Simulation summary

According to r²SCAN+rVV10, a 6-atom Re cluster on monolayer MoS2 (lowest heaped or upright form) has a min. d(Re–Re), intracluster of 2.44 Å, a shortest distance to a surface S atom of 2.30 Å, an overall charge state of the cluster from Bader charge analysis of 1.46 e, a ms of the cluster (Hirshfeld, net) of 2.4 μB and an adhesion energy of the cluster to the support, without cluster relaxation energy (positive = attractive) of 5.90 eV.